Simulation summary

r2SCAN, harmonic predicts that Ca2BiVO6 in Cmc21 has a lowest zone-center optical phonon frequency from r2SCAN (imaginary modes shown as negative) of 71 cm-1, a highest zone-centre mode frequency from r²SCAN, neglecting LO–TO splitting of 859 cm-1, a r2SCAN frequency of the softest cell-doubling mode (imaginary shown as negative) of 30 cm-1, a largest-magnitude imaginary frequency in the r2SCAN phonon spectrum (shown as negative, 0 if none) of 0 cm-1, a highest lattice vibrational frequency from the r2SCAN meta-GGA of 876 cm-1 and an avg. phonon freq. (DFT, r2SCAN) of 339 cm-1.
r²SCAN predicts that Al8Ag in I4/mmm has a cell volume per atom of 16.1 Å^3/atom.
r²SCAN predicts that Y6IrO12 in R-3 has a ρ of 5.95 g cm⁻³, an energy relative to competing phases of -24 meV/atom and an atomisation energy per atom of 6.73 eV per atom.
Boltzmann equation in PET-MAD, on a structure that the potential relaxed and DFT didn't gives Sr4SbAsO in I4mm (temperature: 300) a proportion of lattice thermal conductivity due to interband phonon tunnelling at 300 K (Boltzmann transport, machine-learned interatomic potential) of 6.63 %, a four-phonon scattering fraction for heat-carrying phonons at 300 K (BTE, MLIP) of 12.1 %, a Λ_50 at 300 K (phonon BTE, MLIP) of 17.1 nm, a κ_L along a at 300 K (MLIP, BTE) of 2.10 W/m-K, a lattice thermal conductivity along the b axis at 300 K from the Boltzmann transport equation with a machine-learning potential of 2.10 W/m-K and a lattice contribution to the c-axis thermal conductivity at 300 K from Boltzmann transport theory with a machine learning potential (MLP) of 1.27 W/m-K.
r²SCAN predicts that Ge3Sb4O12 in I-43d has a shear modulus of elasticity of 37 GPa and an E of 84 GPa.
r2SCAN+U gives FeCu3Na4O8 in R-3m a bulk elastic modulus of 126 GPa.
r2SCANh gives Ti7HfBa8O24 in I4mm a theoretical band-gap energy of 3.11 eV.
r²SCAN predicts that Al2Cd3Ge3O12 garnet has a shear modulus of elasticity of 81 GPa and an E of 209 GPa.
r2SCANh predicts that Pr2SiO4(CN2) in P-1 has a total (electronic + ionic) dielectric constant of 11.6.
r²SCAN gives the (100) surface of AgGdTe2 in P-421m (remark: perhaps lowered by a distortion) a surface formation energy of 0.41 J m-2.
HSE06 gives TiHg2O4 in P4322 a theoretical smallest direct band-gap energy E_g,dir of 1.59 eV, a theoretical E_g (with SOC) of 1.56 eV, a ρ of 8.92 g cm⁻³ and an energy relative to competing phases of 123 meV/atom.
HSE06 predicts that Y3RuO7 in C2221 has a theoretical smallest direct band-gap energy E_g,dir of 2.45 eV and a theoretical E_g (with SOC) of 2.24 eV.